First-principles data

Within r2SCAN+rVV10//rev-vdW-DF2, CH$_{3}$CH$_{2}$I(ads) on Ru(0001) at a preadsorbed p-cymene coverage of 0.6 nm⁻² (1.59 nm² cell, cymene: p-cymene) (remark: the same calculation in rev-vdW-DF2 missed its lab check on clean surfaces) is found to have an E$_{ads}$ (negative if bound) of -1.52 eV.
Al(N(CH3)2)3 adsorbed on Al/Ni-terminated NiAl(110) precovered with 1.2 iPr-amd per nm² (1.64 nm² cell, iPr-amd: N,N'-diisopropylacetamidinate) was studied in optB88-vdW//rev-vdW-DF2 (remark: the same calculation in rev-vdW-DF2 missed its lab check on clean surfaces), where its E$_{ads}$ (negative if bound) equals -1.89 eV and its change in E$_{ads}$ with respect to the pristine surface (positive = less strongly bound) equals 0.80 eV.